At the r²SCAN+D3(BJ) level, LuClI2 [P21/m] shows a highest zone-centre vibration of the computed cell of 235.1 cm⁻¹.

According to GGA-PBEsol, Y2TaVO8 [I-4m2] has a highest zone-centre vibration of the computed cell of 926.6 cm⁻¹, an energy of mixing from YVO4 and YTaO4 in the I41/amd structure of 2.167 meV/atom, a hole mass (harmonic mean over directions) of 7.361 m_e, a shear modulus (Hill average) of 46.30 GPa, a Young's modulus (Hill average) of 125.0 GPa and a Poisson's ratio (Hill average) of 0.350.

According to MACE-MPA-0+D3(BJ) (machine-learned potential), Cs4ZnAsP [R3m] has a highest zone-centre vibration of the computed cell of 400.2 cm⁻¹ and an energy of mixing from Cs4ZnAs2 and Cs4ZnP2 in the R-3m structure of 2.789 meV/atom.

According to r²SCAN+D3(BJ), PdPt3S8 [P-3m1] has a highest zone-centre vibration of the computed cell of 355.9 cm⁻¹ and an energy of mixing from PdS2 and PtS2 in the P-3m1 structure of 1.076 meV/atom.

At the GGA-PBEsol level, InAl5N6 [P31m] shows a highest zone-centre vibration of the computed cell of 751.2 cm⁻¹.

At the r²SCAN level, Cs2SI4Br2 [I4/mmm] shows a highest zone-centre vibration of the computed cell of 264.3 cm⁻¹.

At the HSE level, Ir4Bi4SeS3 [R3] shows a highest zone-centre vibration of the computed cell of 335.5 cm⁻¹ and an energy of mixing from IrBiSe and IrBiS in the P213 structure of 8.013 meV/atom.

According to r²SCAN+D3(BJ), Hf2TiS6 [R-3] has a highest zone-centre vibration of the computed cell of 344.2 cm⁻¹.

According to PET-OMat-S+D3(BJ) (machine-learned potential), Hg2TeSe [Pmn21] has a highest zone-centre vibration of the computed cell of 163.7 cm⁻¹ and an energy of mixing from HgSe and HgTe in the Pnma structure of 8.771 meV/atom.

According to EAM (force field), Ti3AlCo4 [Im-3m] has a highest zone-centre vibration of the computed cell of 316.3 cm⁻¹ and an energy of mixing from TiCo and AlCo in the Pm-3m structure of 7.769 meV/atom.

According to r²SCAN+D3(BJ), CdAlInO4 [Imma] has a highest zone-centre vibration of the computed cell of 679.5 cm⁻¹.

According to Tersoff (force field), ordered Si0.125Ge0.875 [R3] has a highest zone-centre vibration of the computed cell of 415.0 cm⁻¹ and an energy of mixing from Si and Ge in the Ia-3 structure of 3.709 meV/atom.

According to HSE, AgBi2PO6 [P2/m] has a highest zone-centre vibration of the computed cell of 611.6 cm⁻¹.

According to PET-OMat-S+D3(BJ) (machine-learned potential), Sb2S3 [P-1] has a highest zone-centre vibration of the computed cell of 336.0 cm⁻¹.

According to PET-MAD-S 1.6 (machine-learned potential), Nb2C [P-3m1] has a highest zone-centre vibration of the computed cell of 615.1 cm⁻¹.

At the r²SCAN level, ScGaO2Se [P4mm] shows a highest zone-centre vibration of the computed cell of 687.7 cm⁻¹.

At the PET-OMat-S (machine-learned potential) level, WCrMo [Fmm2] shows a highest zone-centre vibration of the computed cell of 294.1 cm⁻¹ and an energy of mixing from WCr2 and WMo2 in the I4/mmm structure of 35.10 meV/atom.

According to GAM, Cu2HgSiSeS3 [Cm] has a highest zone-centre vibration of the computed cell of 475.7 cm⁻¹ and an energy of mixing from Cu2HgSiS4 and Cu2HgSiSe4 in the I-42m structure of 4.088 meV/atom.

At the HSE level, KRbCdFCl3 [Imm2] shows a highest zone-centre vibration of the computed cell of 365.7 cm⁻¹.

According to SevenNet-l3i5 (machine-learned potential), PbAl2SnO6 [Amm2] has a highest zone-centre vibration of the computed cell of 770.7 cm⁻¹.

According to PET-OMat-S (machine-learned potential), SrZnInCd2 [C2] has a highest zone-centre vibration of the computed cell of 173.8 cm⁻¹.

According to GGA-PBEsol, ordered In0.5Ga0.5P [Cmmm] has a highest zone-centre vibration of the computed cell of 374.7 cm⁻¹ and an energy of mixing from GaP and InP in the P42/mnm structure of 15.00 meV/atom.

According to GGA-PBEsol, Ca3Nb2O8 [C2/m] has a highest zone-centre vibration of the computed cell of 874.8 cm⁻¹.

According to r²SCAN, ordered Mg0.2Cd0.6Hg0.2O [P1] has a highest zone-centre vibration of the computed cell of 520.2 cm⁻¹.

According to HSE, Si2GeC [Cm] has a highest zone-centre vibration of the computed cell of 790.2 cm⁻¹ and an energy of mixing from SiC and SiGe in the P63mc structure of 279.2 meV/atom.

At the MACE-MPA-0 (machine-learned potential) level, LiZn2GaAl [F222] shows a highest zone-centre vibration of the computed cell of 248.0 cm⁻¹.

According to PET-MAD-S 1.6 (machine-learned potential), LaTi2AlC [P4/mmm] has a highest zone-centre vibration of the computed cell of 511.5 cm⁻¹.

At the GGA-PBEsol level, Ga2InAsSb2 [Imm2] shows a highest zone-centre vibration of the computed cell of 226.1 cm⁻¹.

According to r²SCAN, CaCoAgGe2 [F222] (remark: doubtful) has a highest zone-centre vibration of the computed cell of 238.7 cm⁻¹.

At the HSE level, ordered AgIn0.5Al0.5SSe [C2] shows a highest zone-centre vibration of the computed cell of 424.4 cm⁻¹.

According to r²SCAN, Cd2HfO4 [Cmmm] has a highest zone-centre vibration of the computed cell of 692.5 cm⁻¹.

At the GGA-PBEsol level, Rb3Bi3Te2SSe3 [Cm] shows a highest zone-centre vibration of the computed cell of 192.3 cm⁻¹.